First-principles data

Task: estimate the DFT (r2SCAN) result for a Ga atom (bonded to 4 O; 2.85 Å from the defect) at an O vacancy holding one H (charge +1; as H on metal; the missing O was bonded to 3 Ga; nearest metals Ga at 1.8 Å, Ga at 2.1 Å, Ga at 2.9 Å, Ga at 3.1 Å and Ga at 3.7 Å) in Ga-Zn-O in the amorphous phase (Ga:Zn at. ratio 5:1) (remark: such values missed their lab check; a learned potential made the glass; includes a lasting rearrangement of the glass).
Answer: C_Q(⁷¹Ga) -28.8 MHz and electric-field-gradient (EFG) asymmetry η 0.78

Q: What does HSE06 on r²SCAN geometries give for a Ga atom (bonded to 4 O; 3.24 Å from the defect) at an O vacancy with two H 4.0 and 5.8 Å away (charge +2; as one H on metal and a hydroxyl; the missing O was bonded to 3 Ga; the metals nearest to the vacant site are Ga at 2.1 Å, Ga at 2.2 Å, Ga at 2.6 Å, Ga at 2.8 Å and Ga at 3.0 Å) in In-Ga-O in the amorphous phase (In:Ga at. ratio 1:5) (remark: such values missed their lab check; a learned potential made the glass; includes a lasting rearrangement of the glass)?
A: The C_Q(⁷¹Ga) is -14.1 MHz.

Task: estimate the LAK on r²SCAN geometries result for a Ga atom (bonded to 4 O; 3.59 Å from the defect) at an O vacancy holding two H (charge +2; as one H on metal and a hydroxyl; the missing O was bonded to 1 In and 2 Ga; nearest metals Ga at 1.9 Å, In at 2.2 Å, Ga at 2.5 Å, Ga at 2.8 Å and Ga at 3.6 Å) in amorphous In-Ga oxide (In:Ga = 1:2) (remark: such values missed their lab check; a learned potential made the glass; the sign means little, as η is near 1).
Answer: C_Q(⁷¹Ga) -15.6 MHz

Q: What does LAK on r²SCAN geometries give for a Ga atom (bonded to 4 O; 3.07 Å from the defect) at an O vacancy holding one H (charge +1; as H on metal; the missing O was bonded to 3 Ga; nearest metals Ga at 2.0 Å, Ga at 2.0 Å, Ga at 2.2 Å, Ga at 3.1 Å and Ga at 3.3 Å) in amorphous form of Ga2O3 (remark: such values missed their lab check; a learned potential made the glass)?
A: The C_Q(⁷¹Ga) is -18.9 MHz.